First-principles data

- BaCuInS3 (Cmcm): DFT-r2SCAN modulus of elasticity in shear 25.9 GPa, elastic modulus (E) 67.7 GPa, lateral contraction ratio ν 0.31, volumetric mass density 5.13 g/cm^3, hydrostatic bulk modulus 57.4 GPa, elastic anisotropy (universal index) 0.51
- CrPd2Pt5 (I4/mmm): DFT-r2SCAN modulus of elasticity in shear 74.9 GPa, elastic modulus (E) 203 GPa, lateral contraction ratio ν 0.35, volumetric mass density 17.2 g/cm^3, hydrostatic bulk modulus 230 GPa, elastic anisotropy (universal index) 0.27
- Cu6GaAl (P-6m2): DFT-r2SCAN modulus of elasticity in shear 53.2 GPa, elastic modulus (E) 143 GPa, lateral contraction ratio ν 0.34, volumetric mass density 8.20 g/cm^3, hydrostatic bulk modulus 150 GPa, elastic anisotropy (universal index) 0.41
- K2PtTe2 (Immm): r²SCAN+rVV10 modulus of elasticity in shear 12.7 GPa, elastic modulus (E) 33.2 GPa, lateral contraction ratio ν 0.31, volumetric mass density 5.53 g/cm^3, hydrostatic bulk modulus 26.7 GPa, elastic anisotropy (universal index) 3.5